Computed values

monoclinic Ca₂IrGaO₆ (C2/m), Ga-site Ge (GeGa), 1 in 4 by MS0 (remark: doubtful: it includes the strain energy of another functional's geometry) => substitution energy 0.1 eV
monoclinic K₂SrThSe₄ (P2/m), Th-site La (LaTh), 1 in 4 by HSE06 => substitution energy 1.6 eV
elpasolite Rb₂NaAlF₆, Al-site As (AsAl), 1 in 4 by vdW-DF3-opt2 => substitution energy 7.1 eV
3C-SiC (F-43m), Li substituting for Si, 1 in 27 by PET-OMat-S+D3(BJ) (machine-learned potential) => substitution energy 5.5 eV
orthorhombic Cs₄Cl₃Br (Cmmm), Cl-site I (ICl) (site 2 of 2), 1 in 12 by r2SCAN => substitution energy 0.8 eV
orthorhombic TiMoAuAl (Pmmm), Ti-site Hf (HfTi), 1 in 8 by SCAN+rVV10 (remark: doubtful: it includes the strain energy of another functional's geometry) => substitution energy 0.3 eV
monoclinic ZrTi₆Sn₄ (C2/m), Sn-site Sb (SbSn) (12-fold site), 1 in 12 by PET-OMat-S (machine-learned potential) => substitution energy -0.3 eV
PuIr3B2 (P6/mmm), Pd substituting for Ir, 1 in 18 by r2SCAN (remark: doubtful: it includes the strain energy of another functional's geometry) => substitution energy 0.5 eV
hexagonal La₃NiInS₇ (P6₃), S-site Sb (SbS) (site 1 of 3), 1 in 14 by r2SCAN (remark: not the ground state) => substitution energy 4.2 eV
tetragonal Mn₂Al (I4/mmm), Mn-site Co (CoMn), 1 in 18 by LDA (remark: doubtful: it includes the strain energy of another functional's geometry) => substitution energy 0.2 eV
cubic NbCo₄Ni (F4̄3m), Nb-site W (WNb), 1 in 4 by HSE06 (remark: doubtful: it includes the strain energy of another functional's geometry) => substitution energy 0.6 eV
tetragonal Li₂CuAsS₄ (I4̄2m), Li-site Ni (NiLi), 1 in 8 by r2SCAN+rVV10 => substitution energy 2.2 eV
tetragonal Ta₂Co (I4/mcm), Co-site Cr (CrCo), 1 in 8 by PET-OMat-S (machine-learned potential) => substitution energy 1.5 eV
triclinic Ag₂ZnSnS₃Te (P1), Te-site Bi (BiTe), 1 in 5 by LDA (remark: doubtful: it includes the strain energy of another functional's geometry) => substitution energy 0.9 eV
cubic niobium-three-tin, Sn-site Mo (MoSn), 1 in 8 by MACE-MPA-0 (machine-learned potential) => substitution energy 0.6 eV
L10 NiFe (P4/mmm), Fe-site Ag (AgFe), 1 in 16 by r2SCAN+rVV10 (remark: doubtful: it includes the strain energy of another functional's geometry) => substitution energy 1.4 eV